Calculated properties

CuLiNa₆S₄ [C2/m, monoclinic]
functional: GGA-PBEsol
V/N: 22.3 Å^3/atom

BaHfH6 [R-3m]
functional: GGA-PBE
V/N: 9.2 Å^3/atom

SnVS₄ [P3̄m1, trigonal], uniaxially strained by +1% along [11̄00]
functional: rev-vdW-DF2
DOS within ~0.2 eV of EF: 0.336 states/eV per atom
spin polarization near the Fermi level: 88.58 %
largest local magnetic moment (spin contribution): 1.098 μ_B

TaZr₂HfSi₄ [Pmmm, orthorhombic]
functional: PET-OMAD-S (machine-learned potential)
V/N: 16.9 Å^3/atom

silver tantalate [Cmcm, orthorhombic]
functional: PW91
E_f: -1.99 eV per atom

Al₂CuCo [Fm3̄m, cubic]
functional: MACE-MPA-0 (machine-learned potential)
wavenumber of the lowest-lying optical phonon at the Brillouin zone centre (negative if imaginary): 135.6 cm-1

TaRuBa₂O₆ [Fm3̄m, cubic]
functional: GGA-PBEsol
wavenumber of the lowest-lying optical phonon at the Brillouin zone centre (negative if imaginary): 120.1 cm-1

Sn₄Ge₂Se₃Te₃ [P2/m, monoclinic], P = 4 GPa
functional: HSE
theoretical band gap: 0.00 eV

ReMo₂NbS₈ [Imm2, orthorhombic], (010)-plane biaxial strain: +1.5%
functional: PBE+D3(BJ)
strain energy: 6.272 meV atom⁻¹
mean in-plane stress (negative in compression): 3.958 GPa

Na5Cl4Br [R-3m], +1.2% biaxial strain in the (0001) plane
functional: GGA-PBEsol
harmonic average of the effective mass of holes over crystal directions: 1.237 m_0
strain energy: 0.499 meV atom⁻¹
mean in-plane stress (negative in compression): 0.491 GPa

AgNiAu₂ [F4̄3m, cubic]
functional: r²SCAN
E_f: 0.15 eV per atom

ordered Ba₀.₅Sr₀.₅ZrO₃ [Pmm2, orthorhombic]
functional: rigid-ion Morse (force field)
remark: doubtful
modulus of rigidity (Hill average): 101.7 GPa
VRH Young's modulus: 257.0 GPa
Poisson's ratio (Voigt–Reuss–Hill average): 0.263
polycrystalline longitudinal elastic wave velocity vl: 7.429 km/s
polycrystalline transverse sound velocity: 4.212 km/s
θD^el: 570.7 K